r2SCAN+rVV10 run on trigonal GdO in #156 (remark: the magnetic order is undecided) finished: magnetic moment = 1.69 μB per atom
DFT-r2SCAN run on Li2Ni23O24 in P2/m finished: magnetic moment = 0.04 μB per atom
DFT-HSE06 run on orthorhombic ZnO in #61 finished: magnetic moment = 0.00 μB per atom [measured: ZnO (P63mc): saturation moment per atom = 0.0045 μB (298 K, defect-induced, 480 nm sputtered oxygen-tuned film; thicker films diamagnetic, SQUID magnetometry)]
DFT-r2SCAN run on Ti3AlB4N2 in P63/mmc finished: magnetic moment = 0.00 μB per atom
r2SCAN+rVV10 run on orthorhombic Na2Yb9Sn3O4 in #65 (remark: the magnetic order is undecided) finished: magnetic moment = 0.01 μB per atom
r2SCAN+rVV10 run on monoclinic ordered K1.5Na0.5SnS3 in #12 finished: magnetic moment = 0.00 μB per atom
DFT-r2SCAN run on SrAl2Ge2 in I4/mmm finished: magnetic moment = 0.00 μB per atom
DFT-HSE06 run on orthorhombic Cs(H2S)(SeH) in #62 finished: magnetic moment = 0.00 μB per atom